Computed values

Crystal	Case	Method	Remark	Result
a-Al$_2$O$_3$ with a surface OH coverage of 7.2 per nm²	reaction O-[C5H15N2Si]* + MoO2Cl2 → O-MoO2Cl* + [C5H15N2Si]Cl at a full inhibitor layer of tris(dimethylamino)(methyl)silane (bound by SiMe(NMe2)3 + H* → SiC5H15N2* + C2H7N; 1.8 per nm²), less one molecule per cell,, surface cell area 1.11 nm², p = 10 Pa	transition-state theory on r²SCAN+rVV10	not checked against measurements; an unconfirmed saddle; one patch of a glass that a learned potential made; the slab has a lower form; with estimated vibrations	log10 of the net rate per site in s⁻¹, ignoring competing reactions (250 °C) 1.9; log10 of the net rate per site in s⁻¹, ignoring competing reactions (400 °C) 1.9; log10 of the net rate per site in s⁻¹, ignoring competing reactions (550 °C) 1.5
amorphous SiO2 with 4.1 OH per nm²	reaction O-[C4H12NSi]* + HfCp(OMe)3 → O-Hf(C5H5)(OMe)2* + [C4H12NSi]OMe (HfCp(OMe)3 = (cyclopentadienyl)trimethoxohafnium) at a full inhibitor layer of bis(dimethylamino)dimethylsilane (bound by SiMe2(NMe2)2 + H* → SiC4H12N* + C2H7N; 2.1 per nm²), 1.45 nm² cell, gas at 10 Pa	transition-state theory on rev-vdW-DF2//r²SCAN+rVV10	not checked against measurements; an unconfirmed saddle; one patch of a glass that a learned potential made; the separated products may be too high; the slab has a lower form; with estimated vibrations	log10 of the net rate per site in s⁻¹, ignoring competing reactions (150 °C) -20.0; log10 of the net rate per site in s⁻¹, ignoring competing reactions (250 °C) -17.3; log10 of the net rate per site in s⁻¹, ignoring competing reactions (350 °C) -15.5
pristine W(110)	reaction MoO2Cl2 → MoO2Cl2* (between the inhibitors) at a full inhibitor layer of pyridine (bound by pyridine → C5H4N* + ½ H2; 4.7 per nm²), surface cell area 1.48 nm², p = 10 Pa	transition-state theory on rev-vdW-DF2//r²SCAN+rVV10	not checked against measurements; from a constrained structure, not a true saddle; the adsorbed precursor is ionized, so this holds only at about one per cell; the inhibitors move aside, over an unknown barrier; the product can fall back, so it assumes a further step that takes 1 s; the top may be a constrained point on the way into the layer; with estimated vibrations	log10 of the net rate per site in s⁻¹, ignoring competing reactions (250 °C) -5.8; log10 of the net rate per site in s⁻¹, ignoring competing reactions (400 °C) -7.7; log10 of the net rate per site in s⁻¹, ignoring competing reactions (550 °C) -8.8
a-HfO$_2$ with a surface OH coverage of 6.7 per nm²	reaction O-H* + MoCl5 → O-MoCl4* + HCl at a full inhibitor layer of ethanol (bound by EtOH + OH* → C2H5O* + H2O; 5.9 per nm²), less one molecule per cell,, surface cell area 1.19 nm², p = 10 Pa	transition-state theory on optB88-vdW//r²SCAN+rVV10	not checked against measurements; from a constrained structure, not a true saddle; its electronic state is in doubt; one patch of a glass that a learned potential made; the separated products may be too high; with estimated vibrations	log10 of the net rate per site in s⁻¹, ignoring competing reactions (250 °C) 0.2; log10 of the net rate per site in s⁻¹, ignoring competing reactions (400 °C) 0.4; log10 of the net rate per site in s⁻¹, ignoring competing reactions (550 °C) 0.3
F/NH-terminated amorphous Si$_3$N$_4$ (4.3 F nm⁻², 4.3 NH nm⁻²)	reaction RuO4 → RuO4* (with its Ru=O added across a bond of the surface's Si, which opens), surface cell area 1.16 nm², p = 10 Pa	transition-state theory on HSE06-D3(BJ)//r²SCAN+rVV10	r2SCAN+rVV10 missed its lab check on sticking probabilities; its edge-sharing tetrahedra may be unusually reactive; one patch of a glass that a learned potential made; the product can fall back, so it assumes a further step that takes 1 s; the slab has a lower form; with estimated vibrations	log10 of the net rate per site in s⁻¹, ignoring competing reactions (150 °C) -12.2; log10 of the net rate per site in s⁻¹, ignoring competing reactions (250 °C) -12.4; log10 of the net rate per site in s⁻¹, ignoring competing reactions (350 °C) -12.5; log10 of the net rate per site in s⁻¹, ignoring competing reactions (450 °C) -12.6
pristine Ru(0001)	reaction [C6H17N2Si]* + Ru(PhEt)(Et-chd) → [C6H17N2Si]Ru(PhEt)* + Et-chd (Ru(PhEt)(Et-chd) = (1-ethyl-1,4-cyclohexadiene)(ethylbenzene)ruthenium) at a full inhibitor layer of bis(dimethylamino)dimethylsilane (bound by SiMe2(NMe2)2 → SiC6H17N2* + ½ H2; 1.9 per nm²), surface cell area 1.57 nm², p = 10 Pa	transition-state theory on r²SCAN+rVV10	not checked against measurements; from a constrained structure, not a true saddle; the separated products may be too high; with estimated vibrations	log10 of the net rate per site in s⁻¹, ignoring competing reactions (150 °C) -25.4; log10 of the net rate per site in s⁻¹, ignoring competing reactions (250 °C) -20.6; log10 of the net rate per site in s⁻¹, ignoring competing reactions (350 °C) -17.3
clean (100)-oriented TiN surface	reaction Ru(tmm)(CO)3 → Ru(tmm)(CO)2* + CO* (Ru(tmm)(CO)3 = tricarbonyl(trimethylenemethane)ruthenium) at a full inhibitor layer of butyltrihydroxysilane (bound by Si(nBu)(OH)3 → SiC4H11O3* + ½ H2; 5.6 per nm²), less one molecule per cell,, surface cell area 1.78 nm², p = 10 Pa	transition-state theory on optB88-vdW//r²SCAN+rVV10	not checked against measurements; from a constrained structure, not a true saddle; the final products' energy is unknown; with estimated vibrations	log10 of the net rate per site in s⁻¹, ignoring competing reactions (150 °C) -78.5; log10 of the net rate per site in s⁻¹, ignoring competing reactions (250 °C) -64.0; log10 of the net rate per site in s⁻¹, ignoring competing reactions (350 °C) -54.0